DFT results

formula; symmetry; method; result
Rb₄DyHo₃Se₈; R-3m, no. 166; r²SCAN+rVV10 shifted to the HSE06 gap; "real part of the refractive index at 589 nm with the electric field perpendicular to c 2.46; refractive index n_c at 589 nm 2.32"
TiNi₁₄Sb; P4/mmm, no. 123; DFT-r2SCAN; net magnetic moment μ 0.4 μB/atom
Sr₄Sb₂O; P2₁/m, no. 11; r²SCAN + spin-orbit coupling; "spin splitting of the valence band 0.00 meV; α (VB spin splitting) 0.00 eV Å; spin splitting of the conduction band 0.00 meV; conduction-band spin-splitting constant α 0.00 eV Å"
Sr₂PdZn₆; P-3m1, no. 164; DFT-r2SCAN; "unscreened free-electron (Drude) plasma energy 4.74 eV; minimum principal-axis bare plasma energy ħω_p,min 4.33 eV; lowest plasmon energy ħω_pl 10.68 eV; −ε_1/ε_2 at 633 nm 1.0; solar absorptance of an opaque sample 26 %; luminous transmittance of a 10 nm thick film 28 %"